Computed values

compound	symmetry	case	theory	result
TiPb2O6	P-31m	-	DFT (r2SCAN)	calculated density 8.347 g/cm3; average distance from each atom to its closest neighbor 2.034 angstrom; a-axis length 5.398 angstrom; lattice parameter c 4.401 angstrom; average Pb-site bond length (6 nearest neighbors) 2.182 angstrom
Ti6InPb	Pm-3	-	DFT (r2SCAN)	calculated density 6.948 g/cm3; average distance from each atom to its closest neighbor 2.692 angstrom; a-axis length 5.261 angstrom; average Pb-site bond length (12 nearest neighbors) 2.946 angstrom
Na2SrGeI6	R3	-	DFT (r2SCAN)	calculated density 4.057 g/cm3; average distance from each atom to its closest neighbor 3.084 angstrom; a-axis length 7.952 angstrom; lattice parameter c 21.70 angstrom; average Ge-site bond length (6 nearest neighbors) 3.038 angstrom
NaLiTeO4	I-4	+2.4% uniaxial strain along [110]	hybrid DFT (HSE06)	calculated density 3.167 g/cm3; average distance from each atom to its closest neighbor 1.916 angstrom; smallest first-neighbour distance of tellurium 1.811 angstrom; longest Te bond length in the first coordination shell 1.812 angstrom; ⟨ε⊥⟩ -1.023 %